Q: What does RPBE//r2SCAN+rVV10 give for the reaction NH2(surface) + HCl(g) → Cl(surface) + NH3(g) on GaN(0001), with NH2 on three in four of the top Ga atoms and NH3 on the rest, after replacing 8.6 NH2 per nm² by Cl (1.05 nm² cell) (remark: not checked against measurements; the polar slab has an unscreened field)?
A: The average reaction energy from zero to this coverage is -0.76 eV and the interval-averaged reaction energy (coverage from 5.7/nm² to the current coverage) is -0.44 eV.

Task: estimate the RPBE//r2SCAN+rVV10 result for the reaction I(g) → I(surface) on I/Nb(110) with 3.3 I atoms nm⁻² adsorbed on the originally clean surface (surface unit cell of 0.92 nm²) (remark: r2SCAN+rVV10 missed its lab check).
Answer: average reaction energy from zero to this coverage -3.41 eV